Simulation summary

Mg6Pd5HfBr36 (P321)
functional: r²SCAN
average volume per atom: 29.4 A^3/atom

SrLaBiTe (F-43m)
functional: HSE
calculated bandgap energy: 0.71 eV

Li23N8H (Pmn21)
functional: HSE
formation energy per atom: -0.38 eV per atom

BaPbGaTaO6 (F-43m)
functional: r²SCAN
remark: with spin-orbit coupling
energy above the lowest-energy combination of other phases: 37 meV/atom

U4Tc7Ge6 (Im-3m)
functional: r²SCAN
magnetic moment per atom: 0.16 μB per atom

CuUVO6 (P21/c)
functional: r²SCAN
shear modulus: 18 GPa
E: 48 GPa

Mn5O8 (R-3m)
functional: r2SCAN+U
oxygen evolution overpotential η: 0.47 V
reaction free energy of the OH* → O* step: 1.70 eV
OH adsorption free energy: 0.59 eV
absolute difference between 1.6 eV and the free energy change of the OH-to-O step: 0.10 eV

Ba2Sb7I (P213), (111) face
functional: r²SCAN
remark: perhaps lowered by a distortion
surface energy per unit area: 0.26 J m-2

Zr5PdGe2 (Cmcm), (130) face
functional: r²SCAN
work function Φ: 3.86 eV

tungsten monoboride (Pnma), (001) face, sites: 1
functional: RPA, on RPBE's structures
E_ads^RPA(H2O): -0.92 eV
E_ads^RPA(NH3): -1.38 eV
random-phase approximation (RPA) relative adsorption energy ΔEad(H2O) − ΔEad(NH3): 0.46 eV

Nb2CoAl3 (Cmcm)
functional: r²SCAN
calculated density: 6.08 g cm⁻³
energy above the lowest-energy combination of other phases: 7 meV/atom
crystal binding energy relative to isolated atoms: 5.19 eV per atom
total density of states (TDOS) at EF: 0.63 per eV per atom

K3GaSiO5 (Pna21)
functional: r²SCAN
bulk modulus B: 50 GPa

CdPd7BrF15 (P1)
functional: r2SCAN0
maximum on-site magnetic moment: 1.51 Bohr magnetons
saturation magnetisation μ_0M_s: 0.07 T
energetic preference for ferromagnetism over the lowest-lying alternative ordering: -27.9 meV per magnetic atom

antiperovskite La3AlN
functional: GGA-PBEsol
bulk modulus B: 72 GPa

GeSiO4 (Cmmm)
functional: HSE
calculated bandgap energy: 5.29 eV

ZnBeSiO4 (R-3)
functional: r²SCAN
calculated density: 3.78 g cm⁻³
energy above the lowest-energy combination of other phases: 24 meV/atom
crystal binding energy relative to isolated atoms: 5.63 eV per atom